Computed values

formula  symmetry  theory  computed E_gap [eV]
Nb2S2Se4W  Cm  HSE06+D3(BJ)  0.00
CdCu4S8Sn2Zn  C2  HSE06  1.37